{"formula": "Cu₂GeTe₃(010) on a ZnTe(110) substrate", "xc": "r2SCAN+rVV10", "remark": "this method failed a lab check: work of separation", "interface separation energy [J/m2]": 0.832}